First-principles data

At the r²SCAN ΔSCF on r²SCAN+rVV10 geometries level, a surface Pt atom (bonded to 9 Pt, and to O of the adsorbate; 0.1 Å above the adsorbate-free surface's top heavy atom; one of 3 alike) beside reacted H2O2 (split into 2 × OH (on Pt)) on bare Pt(111) surface (areal coverage of 0.94 per square nanometer) (remark: other products may be lower) shows a BE(Pt 4f7/2) relative to the Fermi edge with single-line experimental calibration of 71.22 eV, a Pt 4f7/2 BE shift from the substrate signal of 0.16 eV, a ΔBE_initial(Pt 4f7/2) vs. substrate peak of 0.04 eV and a final-state term of ΔEB(Pt 4f7/2) relative to the substrate peak of 0.12 eV.